Computed values

revTPSS gives hexagonal palladium silicide a density of states within about 0.2 eV of the Fermi level of 0.210 states/eV per atom.